Q: What does PET-MAD-S 1.6 (machine-learned potential) give for ordered In0.875Al0.125As in Amm2?
A: The average volume per atom is 28 Å³ per atom.

Q: What does PET-OMat-S (machine-learned potential) give for NiRhSi3Ge in Pm?
A: The average volume per atom is 15 Å³ per atom.